crystal, case, theory, remark, result
acac-covered CoAl(110) with Al/Co termination, "1.6 nm² cell, acac: acetylacetonate", r²SCAN+rVV10//rev-vdW-DF2, not checked against measurements; the program warned about an electronic state; the slab's lower magnetic state isn't used, "mean formation energy per adsorbate (0.6 per nm², against CH4(g), H2O(g) and H2(g)) 3.97 eV; mean formation energy per adsorbate (1.9 per nm², against CH4(g), H2O(g) and H2(g)) 3.94 eV"
CH3CH(CH2)CH3 on RhAl(110) with mixed Al/Rh termination, A = 1.01 nm², RPBE//rev-vdW-DF2, not checked against measurements; lies above a mixture of thinner and denser layers in rev-vdW-DF2, "mean formation energy per adsorbate (2.0 per nm², against CH4(g) and H2(g)) 3.64 eV"
an adlayer of hfac on Ir(211), "1.82 nm² cell, hfac: hexafluoroacetylacetonate", r²SCAN+rVV10//rev-vdW-DF2, "not checked against measurements; a forced packing, past saturation", "mean formation energy per adsorbate (3.3 per nm², against H2O(g), CH4(g), HF(g) and H2(g)) 9.28 eV; mean formation energy per adsorbate (3.8 per nm², against H2O(g), CH4(g), HF(g) and H2(g)) 10.04 eV"
an adlayer of acac on Si-terminated PtSi(011) (axes b < a < c), "1.58 nm² cell, acac: acetylacetonate", RPBE//rev-vdW-DF2, not checked against measurements, "mean formation energy per adsorbate (0.6 per nm², against CH4(g), H2O(g) and H2(g)) 5.21 eV; mean formation energy per adsorbate (1.3 per nm², against CH4(g), H2O(g) and H2(g)) 5.29 eV; mean formation energy per adsorbate (1.9 per nm², against CH4(g), H2O(g) and H2(g)) 5.36 eV; mean formation energy per adsorbate (3.8 per nm², against CH4(g), H2O(g) and H2(g)) 5.80 eV; mean formation energy per adsorbate (4.4 per nm², against CH4(g), H2O(g) and H2(g)) 6.15 eV"